{"compound": "InGaZnO4 in the amorphous phase", "system": "O atom (bonded to 1 In, 1 Ga and 1 Zn; 1.78 Å from the defect) at interstitial H (charge -1; as a hydroxyl; nearest metals Zn at 2.4 Å, Ga at 2.7 Å, In at 2.8 Å, In at 2.9 Å and Zn at 3.3 Å)", "method": "LAK on r²SCAN geometries", "remark": "such values missed their lab check; a learned potential made the glass; metals trap two of the electrons, and in HSE06 such forms are almost never as stable as charge +1; includes a lasting rearrangement of the glass", "C_Q(¹⁷O) [MHz]": -3.49}